Q: What does r2SCAN+D4 give for S substituting for Se (site 1 of 3) in Hg4Zn2Se3Te3 (space group Pm) (1 in 6)?
A: The energy of substitution is -0.05 eV.